DFT results

Calculations on a free-standing (101) slab of tetragonal (P42/nmc) HfO₂ with 5 cation layers (H₂O adsorbed on both surfaces at 4 per 45 Å² each, indexed to lattice parameters 3.6, 3.6 and 5.2 Å) with r2SCAN+rVV10 (remark: not checked against measurements; it may have no barrier to the lower form; only metastable) yield an E_rel with respect to the lowest minimum located for this film of 35 meV per cation.
Calculations on a free-standing (001) film of 3 cation layers cut from β (C2/m) Ga2O3 (indexed on a 12.2 × 3.0 × 5.8 Å cell, bare) with r2SCAN+rVV10 (remark: not checked against measurements; it may have no barrier to the lower form; only metastable) yield an E_rel with respect to the lowest minimum located for this film of 76 meV per cation and a magnitude of the vacuum-level step across the film of 0.39 eV.